DFT results

When Sc3Ni2Zn (P4/mmm) is calculated with DFT (PBEsol), the DOS within ~0.4 eV of EF is 0.721 states/eV per atom and the highest zone-center phonon frequency of the computed cell is 266.7 1/cm.
We ran PET-OMat-S (machine-learned potential) on B2 TiCo (biaxially strained by +3% in the (110) plane, cell otherwise fixed) (remark: without LO-TO splitting) and found that its highest optical phonon frequency at Γ is 200 1/cm.